DFT results

At the LDA on r2SCAN+rVV10 geometries level, a free-standing (111) film of 5 cation layers cut from cubic (Fm-3m) ZrO2 (with 1 HF taken up on each face per 45 Å² cell) (remark: not checked against measurements) shows a bulk energy of the parent phase with respect to monoclinic P21/c bulk of 94.9 meV per cation. At the one-shot HSE06 on r2SCAN+rVV10 orbitals and geometries level, a free-standing (112) slab of tetragonal (P42/nmc) Hf0.5Zr0.5O2 with 8 cation layers (1 NH3 adsorbed on each side of the slab per 37 Å² cell, Hf and Zr on alternating planes, indexed to a 3.6 × 3.6 × 5.2 Å bulk cell) (remark: not checked against measurements) shows a bulk energy of the parent phase with respect to monoclinic P21/c bulk of 125.9 meV per cation. At the LDA on r2SCAN+rVV10 geometries level, a freestanding polar orthorhombic (Pmn2_1) HfO2 (101) slab with 6 cation layers ((hkl) referred to 3.4 × 5.1 × 3.8 Å, 2 H2O adsorbed on either face per 26 Å² cell, faces denoted by the polarization sense as cut) (remark: not checked against measurements) shows a bulk energy of the parent phase with respect to monoclinic P21/c bulk of 101.0 meV per cation.